DFT results

| Crystal | Space group | Case | Method | Calculated bandgap [eV] | observed |
|---|---|---|---|---|---|
| AlCuHg₂S₄ | I-4 | - | HSE06 | 1.34 | - |
| HfPdCuIn | F-43m | +1.5% biaxial strain in the (110) plane | HSE06 | 0.00 | - |
| AuBrClINa₄ | P2/m | - | HSE06 | 2.88 | - |
| Br₅Ca₂ClInTl | P1 | - | HSE06 | 4.32 | - |
| AuInSn | Pmn21 | - | HISS+SOC | 0.00 | - |
| NOSbTh₂ | P3m1 | - | HSE06 | 0.24 | - |
| NiAs-type magnesium selenide | P6₃/mmc | +3% (0001) biaxial strain | LAK | 3.03 | unstrained MgSe (zinc blende, F-43m): band gap 4.05 eV (300 K) |
| HgS | C2 | - | GW (G₀W₀@r2SCAN) | 2.47 | HgS (α (cinnabar), P3121): band gap 2.03 eV (298 K, direct) |
| Co₂In₃Zr₃ | P-62m | - | PBEsol+SOC | 0.00 | - |
| MnTaZr₂ | Immm | with the lattice vectors of TaNb₂Mn | r2SCAN+rVV10 | 0.00 | - |
| GaIn₂P₃ | I-4m2 | - | GW (G₀W₀@r2SCAN) | 1.66 | - |
| AuOs₂Sc₃ | P4/mmm | - | PBEsol | 0.00 | - |